At the r2SCAN+rVV10 level, TaC<sub>2</sub>H<sub>6</sub>SeCl<sub>5</sub> (space group Cmc2<sub>1</sub>, orthorhombic) shows a mean energy of the filled selenium 4p states measured from the valence band edge of -2.24 eV, a per-atom electron population of the occupied Cl(3p) states of 5.3 and a mean energy of the filled chlorine 3p states measured from the valence band edge of -2.41 eV. According to r²SCAN, LaSi<sub>2</sub>P<sub>6</sub> (space group Cmc2<sub>1</sub>, orthorhombic) has a mean energy of the filled phosphorus 3p states measured from the valence band edge of -3.46 eV. According to r²SCAN, CaCuPuSe<sub>3</sub> (calcium copper plutonium selenide) (space group Cmcm, orthorhombic) has a mean energy of the filled selenium 4p states measured from the valence band edge of -3.31 eV. At the r2SCAN+rVV10 level, RbCmS4 (space group P4/nbm) shows a mean energy of the filled sulfur 3p states measured from the valence band edge of -3.31 eV. At the r2SCAN+rVV10 level, the Sr-Pa-Sc-Bi compound Sr<sub>2</sub>PaScBi<sub>4</sub> (space group P2/m, monoclinic) shows a mean energy of the filled bismuth 6s states measured from the valence band edge of -10.23 eV, a per-atom electron population of the occupied Bi(6p) states of 4.1 and a mean energy of the filled bismuth 6p states measured from the valence band edge of -1.69 eV. According to r2SCAN+U, K<sub>2</sub>AgUCl<sub>8</sub> (potassium silver uranium chloride) (space group P2/m, monoclinic) has a mean energy of the filled uranium 5f states measured from the valence band edge of -2.29 eV, a per-atom electron population of the occupied Cl(3p) states of 5.4 and a mean energy of the filled chlorine 3p states measured from the valence band edge of -2.62 eV. At the r2SCAN+rVV10 level, CsGaSe<sub>3</sub> (cesium gallium selenide) (space group P2<sub>1</sub>/c, monoclinic) shows a mean energy of the filled selenium 4p states measured from the valence band edge of -2.25 eV. According to r2SCAN+rVV10, orthorhombic caesium lead bromide has a mean energy of the filled bromine 4p states measured from the valence band edge of -1.48 eV. At the r2SCAN+rVV10 level, Ag<sub>4</sub>PbCl<sub>6</sub> (silver lead chloride) (space group Cm, monoclinic) shows a mean energy of the filled chlorine 3p states measured from the valence band edge of -2.78 eV. At the r2SCAN+U level, AgMgPuCl<sub>6</sub> (silver magnesium plutonium chloride) (space group P-31c, trigonal) shows a mean energy of the filled chlorine 3p states measured from the valence band edge of -2.96 eV. At the r2SCAN+U+rVV10 level, Pb<sub>2</sub>Cu<sub>2</sub>Cl<sub>7</sub> (lead copper chloride) (space group C2/m, monoclinic) shows a mean energy of the filled chlorine 3p states measured from the valence band edge of -2.26 eV. At the r2SCAN+rVV10 level, RbNa<sub>2</sub>Tl<sub>3</sub>I<sub>6</sub> (rubidium sodium thallium iodide) (space group C2/m, monoclinic) shows a mean energy of the filled iodine 5p states measured from the valence band edge of -1.44 eV. According to r2SCAN+rVV10, Ba<sub>3</sub>SnP<sub>4</sub> (barium tin phosphide) (space group Pnma, orthorhombic) has a mean energy of the filled phosphorus 3p states measured from the valence band edge of -1.89 eV. According to r2SCAN+rVV10, Cs2NaSbCl6 double perovskite (space group #225) has a mean energy of the filled chlorine 3p states measured from the valence band edge of -2.26 eV. At the r2SCAN+rVV10 level, HgGe<sub>4</sub>I<sub>8</sub> (space group C2/m, monoclinic) shows a mean energy of the filled iodine 5p states measured from the valence band edge of -2.44 eV. According to r2SCAN+rVV10, ordered K<sub>1.5</sub>Li<sub>0.5</sub>NpTe<sub>3</sub> (space group C2/m, monoclinic) has a mean energy of the filled tellurium 5s states measured from the valence band edge of -9.68 eV, a per-atom electron population of the occupied Te(5p) states of 4.7 and a mean energy of the filled tellurium 5p states measured from the valence band edge of -1.25 eV. At the r2SCAN+rVV10 level, KNa<sub>4</sub>SnSb<sub>3</sub> (potassium sodium tin antimonide) (space group P2<sub>1</sub>/c, monoclinic) shows a mean energy of the filled antimony 5s states measured from the valence band edge of -8.36 eV, a per-atom electron population of the occupied Sb(5p) states of 4.2 and a mean energy of the filled antimony 5p states measured from the valence band edge of -1.38 eV. According to r²SCAN, AlCr2VS6 (space group R3) has a mean energy of the filled sulfur 3p states measured from the valence band edge of -3.23 eV. At the r2SCAN+rVV10 level, ordered RbYTe<sub>1.5</sub>S<sub>0.5</sub> (space group P3m1, trigonal) shows a mean energy of the filled tellurium 5p states measured from the valence band edge of -1.78 eV, a per-atom electron population of the occupied S(3p) states of 5.0 and a mean energy of the filled sulfur 3p states measured from the valence band edge of -2.72 eV. According to r2SCAN+rVV10, CmBr<sub>2</sub>Cl (space group Pm, monoclinic) has a mean energy of the filled chlorine 3p states measured from the valence band edge of -2.24 eV. At the r2SCAN+rVV10 level, EuAg<sub>2</sub>GeSe<sub>4</sub> (space group I222, orthorhombic) shows a mean energy of the filled germanium 4s states measured from the valence band edge of -10.96 eV, a per-atom electron population of the occupied Ge(4p) states of 2.3, a per-atom electron population of the occupied Se(4p) states of 4.6 and a mean energy of the filled selenium 4p states measured from the valence band edge of -3.97 eV. At the r2SCAN+rVV10 level, Rb<sub>3</sub>Ce<sub>2</sub>BiSe<sub>6</sub> (rubidium cerium bismuth selenide) (space group C2/m, monoclinic) shows a mean energy of the filled bismuth 6s states measured from the valence band edge of -11.12 eV, a per-atom electron population of the occupied Bi(6p) states of 2.2, a per-atom electron population of the occupied Se(4p) states of 4.8 and a mean energy of the filled selenium 4p states measured from the valence band edge of -2.63 eV. According to r²SCAN, Na<sub>2</sub>BiCrSe<sub>4</sub> (sodium bismuth chromium selenide) (space group P2/m, monoclinic) has a mean energy of the filled selenium 4p states measured from the valence band edge of -2.39 eV. At the r2SCAN+rVV10 level, KIn<sub>5</sub>Br<sub>6</sub> (potassium indium bromide) (space group C2/m, monoclinic) shows a mean energy of the filled bromine 4p states measured from the valence band edge of -2.98 eV. According to r2SCAN+rVV10, BaThSb2 (space group R-3m) has a mean energy of the filled antimony 5s states measured from the valence band edge of -8.28 eV, a per-atom electron population of the occupied Sb(5p) states of 4.2 and a mean energy of the filled antimony 5p states measured from the valence band edge of -1.48 eV. At the r2SCAN+rVV10 level, RbAgThS<sub>3</sub> (rubidium silver thorium sulfide) (space group Cmcm, orthorhombic) shows a mean energy of the filled thorium 5f states measured from the valence band edge of -1.09 eV, a per-atom electron population of the occupied S(3p) states of 4.8 and a mean energy of the filled sulfur 3p states measured from the valence band edge of -1.78 eV. At the r2SCAN+rVV10 level, Sr<sub>5</sub>Sn<sub>2</sub>Sb<sub>6</sub> (strontium tin antimonide) (space group Pbam, orthorhombic) shows a mean energy of the filled antimony 5p states measured from the valence band edge of -1.95 eV. At the r²SCAN level, CmCd<sub>3</sub>P<sub>3</sub> (space group P6<sub>3</sub>/mmc, hexagonal) shows a mean energy of the filled phosphorus 3p states measured from the valence band edge of -2.73 eV. At the r2SCAN+rVV10 level, Cs<sub>3</sub>Ca<sub>2</sub>PaSe<sub>6</sub> (cesium calcium protactinium selenide) (space group C2/m, monoclinic) shows a mean energy of the filled selenium 4p states measured from the valence band edge of -1.03 eV. According to r²SCAN, GaTi<sub>2</sub>V<sub>2</sub>Se<sub>8</sub> (gallium titanium vanadium selenide) (space group Imm2, orthorhombic) has a mean energy of the filled vanadium 3d states measured from the valence band edge of -1.67 eV, a per-atom electron population of the occupied Se(4p) states of 4.5 and a mean energy of the filled selenium 4p states measured from the valence band edge of -3.02 eV. According to r2SCAN+rVV10, FrZnCmSe<sub>3</sub> (space group Cmcm, orthorhombic) has a mean energy of the filled selenium 4p states measured from the valence band edge of -1.72 eV. At the r2SCAN+rVV10 level, Tl<sub>4</sub>Er<sub>3</sub>ScS<sub>8</sub> (thallium erbium scandium sulfide) (space group R-3m, rhombohedral) shows a mean energy of the filled sulfur 3p states measured from the valence band edge of -2.75 eV.